Computed values

When layered hexagonal (held flat) AlN with In on 4.17% of the cation sites and Gd on 4.17% of the cation sites (stress-free, one quasi-random Al44In2Gd2N48 cell) is calculated with r2SCAN+rVV10, the effective coordination number of N is 4.4 and the mean bond length of N is 1.960 Å.